Q: What does DFT-r2SCAN give for a Zn atom (bonded to 3 O; 2.38 Å from the defect) at interstitial H (charge +1; as a hydroxyl; nearest metals Zn at 2.4 Å, Ga at 2.5 Å, Zn at 2.7 Å, Zn at 3.3 Å and Zn at 3.3 Å) in low-density non-crystalline InGaZnO4 (mass density 4.75 g/cm³) (remark: such values missed their lab check; a learned potential made the glass; includes a lasting rearrangement of the glass)?
A: The nuclear quadrupole coupling constant C_Q of ⁶⁷Zn is 45.3 MHz and the electric field gradient asymmetry parameter is 0.48.